{"formula": "Ni5InP (1 0 1) surface", "sg": "P4/mmm, tetragonal", "case": "Ni termination above Ni and Ni", "xc": "DFT (r2SCAN)", "work function [eV]": 4.2}
{"formula": "CoV2Se4", "sg": "C2/m", "xc": "DFT (r2SCAN)", "magnetic moment [μB/atom]": 0.0}
{"formula": "In2TeSe4", "sg": "I4/m, tetragonal", "case": "Sn-for-In substitution (Sn_{In}), in the growth that favours it most", "xc": "r2SCAN+rVV10 with HSE06 band edges", "remark": "further charges may be stable", "formation energy with Fermi level at valence band top (charge +1) [eV]": -0.54, "formation energy with Fermi level at valence band top (charge -1) [eV]": 2.33}
{"formula": "rock-salt lead telluride", "sg": "Fm-3m, cubic", "case": "N-for-Te substitution (N_{Te}), in the growth that favours it most", "xc": "r2SCAN+rVV10 with HSE06 band edges", "formation energy with Fermi level at valence band top (charge +1) [eV]": 4.15, "formation energy with Fermi level at valence band top (charge 0) [eV]": 3.50, "formation energy with Fermi level at valence band top (charge -1) [eV]": 3.50}
{"formula": "ZrTiSe4", "sg": "P2/m, monoclinic", "case": "neutral Zr vacancy (V_{Zr}), Zr-rich", "xc": "r2SCAN+rVV10", "formation energy [eV]": 6.8}
{"formula": "RbYS2", "sg": "R-3m, rhombohedral", "case": "H interstitial defect (H_{i})", "xc": "DD-RSH-CAM", "transition level above valence band (+1/-1) [eV]": 2.70, "transition level below conduction band (+1/-1) [eV]": 1.37}
{"formula": "Cr0.5Ni0.5Si", "sg": "P2_13, cubic", "case": "random-alloy phase", "xc": "DFT (r2SCAN)", "formation energy [eV/atom]": -0.3}
{"formula": "MgCdSi2P4", "sg": "I-4, tetragonal", "case": "Co-for-Mg substitution (Co_{Mg}), in the growth that favours it most", "xc": "r2SCAN with HSE06 band edges", "formation energy with Fermi level in mid gap [eV]": 1.27}